compound	system	method	remark	bond length F-Ti (to the surface) [Å]	height above the adsorbate-free surface's top heavy atom [Å]
(111) surface of TiN with a full NH overlayer where the next nitrogen layer would lie	F atom (bonded to Ti of the surface) of adsorbed atomic F, coverage 1.08 × 10¹⁴ cm⁻²	r2SCAN+rVV10	an idealized termination; a bond of the surface opens	1.79	2.5
bare C54-phase TiSi2(001)	F atom (bonded to Ti of the surface) of reacted CF (split into C (on Si and Ti) and F (on Ti)), coverage 0.64 × 10¹⁴ cm⁻²	r2SCAN+rVV10	the thin slab distorts; the surface is metastable, as it has a lower form; other products may be lower	1.80	1.9